LaScSb in I4/mmm, tetragonal | PBEsol | volume per atom 27.6 Å³ per atom
Ga2InAsSb2 in I-4m2, tetragonal | PBEsol | volume per atom 22.8 Å³ per atom
CuAu-I ordered InGaAs2 in P-4m2 | PBE | volume per atom 26.7 Å³ per atom
PbAl2HfO6 in I-42m, tetragonal, P = 10 GPa | PET-MAD-S 1.6 (machine-learned potential) | volume per atom 9.9 Å³ per atom